At the DFT (r2SCAN) level, SrS<sub>3</sub>O<sub>9</sub> [P2<sub>1</sub>] shows a mean Bader charge (Sr) of 1.77 e, a mean Bader charge (S) of 3.51 e and a mean Bader charge (O) of -1.37 e.